Computed values

| crystal | system | method | remark | E_TS − E(DB⁰) − E(H₂O, gas) [eV] |
|---|---|---|---|---|
| As_2O≡Ga• centre near the interface of Al₂O₃ on cation-terminated In₀.₅Ga₀.₅As(001) | 0.5 Å into the In0.5Ga0.5As from interface 1, the upper cation-terminated (001) face of In0.5Ga0.5As against Al2O3, total charge 0, reaction: Ga• + H2O → Ga-OH + H | HISS | one path at one site in one model; the dangling bond's spin starts on another atom; the released atom ends up bonded, not free; not checked against measurements | 0.68 |